Calculated properties

BaGaSnH (space group P3m1); DFT (r2SCAN); lattice vibrational free energy at 50 K: 58 meV per atom; lattice vibrational free energy at 100 K: 53 meV per atom; lattice vibrational free energy at 200 K: 32 meV per atom; lattice vibrational free energy at 298 K: 3 meV per atom; lattice vibrational free energy at 600 K: -126 meV per atom; lattice vibrational free energy at 1000 K: -351 meV per atom
MgBeSn2As4 (space group I-4), calculated at 600 K; r2SCAN+rVV10; cutoff frequency for 50% of the phonon heat transport in 100 nm grains: 54 cm-1; cutoff frequency for 90% of the phonon heat transport in 100 nm grains: 118 cm-1
BiAlS3 (space group P21/c), holes; HSE06 with spin–orbit coupling; Seebeck coefficient S at T = 600 K and doping concentration 1e+18 cm⁻³: 710 uV/K; Seebeck coefficient S at T = 600 K and doping concentration 1e+19 cm⁻³: 513 uV/K; Seebeck coefficient S at T = 600 K and doping concentration 1e+20 cm⁻³: 320 uV/K; Seebeck coefficient S at T = 600 K and doping concentration 1e+21 cm⁻³: 147 uV/K
digallium pentatelluride (space group I4/m); r2SCAN+rVV10; average linear coefficient of thermal expansion (CTE) at 100 K: 10.2 10⁻⁶/K; average linear coefficient of thermal expansion (CTE) at 200 K: 11.7 10⁻⁶/K; average linear coefficient of thermal expansion (CTE) at room temperature: 12.0 10⁻⁶/K; average linear coefficient of thermal expansion (CTE) at 400 K: 12.1 10⁻⁶/K; average linear coefficient of thermal expansion (CTE) at 500 K: 12.2 10⁻⁶/K; average linear coefficient of thermal expansion (CTE) at 700 K: 12.2 10⁻⁶/K
YNiF5 (space group C2/c); r2SCAN+U and HSE06; highest polar longitudinal optical phonon frequency: 639 cm-1
MgMnSe2 (space group P-4m2), calculated at 300 K; r2SCAN+rVV10; upper cut-off frequency enclosing 50% of the integrated spectral thermal conductivity κ(ω): 39 cm-1; upper cut-off frequency enclosing 90% of the integrated spectral thermal conductivity κ(ω): 86 cm-1
Sc3GaO (space group Cmcm); DFT (r2SCAN); lattice vibrational free energy at 50 K: 43 meV per atom; lattice vibrational free energy at 100 K: 41 meV per atom; lattice vibrational free energy at 200 K: 29 meV per atom; lattice vibrational free energy at 298 K: 7 meV per atom; lattice vibrational free energy at 600 K: -102 meV per atom; lattice vibrational free energy at 1000 K: -305 meV per atom
Ba3ZrSn2O9 (space group P-3m1); DFT (r2SCAN); theoretical smallest direct band-gap energy Eg,dir: 3.77 eV; theoretical band-gap energy (incl. SOC): 3.52 eV
YHf2F11 (space group Ibam), calculated at 300 K; DFT (r2SCAN); lattice contribution to the thermal conductivity parallel to a: 1.7 W/(m K); phonon thermal conductivity along b: 1.5 W/(m K); lattice thermal conductivity κl in the c direction: 0.98 W/(m K)
Sr2MgIrO6 (space group I4/m); DFT (r2SCAN); rms displacement of Sr along c at 298 K: 0.088 angstrom; root-mean-square displacement of strontium perpendicular to the c axis at 298 K: 0.086 angstrom; rms displacement of Mg along c at 298 K: 0.069 angstrom; root-mean-square displacement of magnesium perpendicular to the c axis at 298 K: 0.068 angstrom; rms displacement of Ir along c at 298 K: 0.054 angstrom; root-mean-square displacement of iridium perpendicular to the c axis at 298 K: 0.053 angstrom
BaIn2O4 (space group Pnma), electrons; HSE06 with spin–orbit coupling; Seebeck coefficient S at T = 900 K and doping concentration 1e+18 cm⁻³: -474 uV/K; Seebeck coefficient S at T = 900 K and doping concentration 1e+19 cm⁻³: -280 uV/K; Seebeck coefficient S at T = 900 K and doping concentration 1e+20 cm⁻³: -113 uV/K
AgFeO2 (space group C2/c), at 600 K; r2SCAN+U; median free path of the heat carriers: 4.5 nm; median vg (heat carriers): 3.1 km s⁻¹; median τph (heat carriers): 1.5 ps
ScGa(BO3)2 (space group R-3); DFT (r2SCAN); first moment of the normalized scandium partial phonon density of states: 269 cm-1; first moment of the normalized gallium partial phonon density of states: 227 cm-1; first moment of the normalized boron partial phonon density of states: 901 cm-1; first moment of the normalized oxygen partial phonon density of states: 531 cm-1
Sc3CuO (space group Cmcm); DFT (r2SCAN); ħω_max: 48 meV
YInSeS (space group P-6m2); r2SCAN+rVV10; rms displacement of S along c at 298 K: 0.104 angstrom; root-mean-square displacement of sulfur perpendicular to the c axis at 298 K: 0.101 angstrom
NaNiAsO4 (space group R-3); r2SCAN+U; mean onsite force constant of the sodium atoms: 37 N/m; mean onsite force constant of the nickel atoms: 215 N/m; mean onsite force constant of the arsenic atoms: 777 N/m; mean onsite force constant of the oxygen atoms: 259 N/m